First-principles data

(NS2)(AsF6) in C2/m
functional: the Bethe-Salpeter equation for an X-ray absorption spectrum (on r2SCAN's bands)
BSE-calculated cross-section σ at the first peak of the fluorine K-edge NEXAFS spectrum: 1.855 Mb

trifluoramine oxide in Cc
functional: the Bethe-Salpeter equation for an X-ray absorption spectrum (on r2SCAN's bands)
BSE-calculated cross-section σ at the first peak of the fluorine K-edge NEXAFS spectrum: 4.471 Mb